Calculated properties

[r²SCAN+rVV10] rutile-type TiO2 with 1 Y on the Ti sublattice and 1 Cl on the O sublattice per 16-formula-unit cell, lowest-energy arrangement identified, zero stress, space group Cm (No. 8) (remark: not checked against measurements; the rutile cell can't hold a distortion that may lower it): effective number of neighbours coordinating yttrium = 5.9, Δr_max(Y) from the ideal site = 0.17 Å, Δr_max(O) from the ideal site = 0.33 Å, Δr_max(Cl) from the ideal site = 0.10 Å
[r²SCAN+rVV10] monoclinic (P21/c) ZrO2 with Y on 3.12% of cation sites and H on 1.56% of anion sites, 0 GPa, Zr31YO63H quasirandom supercell, single configuration: effective number of nearest neighbors of Y = 6.9, mean bond length at Y sites = 2.244 Å, effective number of nearest neighbors of Zr = 6.7, mean bond length at Zr sites = 2.142 Å, effective number of nearest neighbors of O = 3.4, mean bond length at O sites = 2.145 Å
[r²SCAN+rVV10] antipolar orthorhombic (Pbca) Hf0.5Zr0.5O2 with Y on 3.12% of the cation sites and F on 1.56% of the anion sites, stress-free, one quasi-random Zr16Hf15YO63F cell: effective number of nearest neighbors of Y = 7.0, mean bond length at Y sites = 2.247 Å, effective number of nearest neighbors of Hf = 6.9, mean bond length at Hf sites = 2.135 Å, effective number of nearest neighbors of Zr = 6.8, mean bond length at Zr sites = 2.149 Å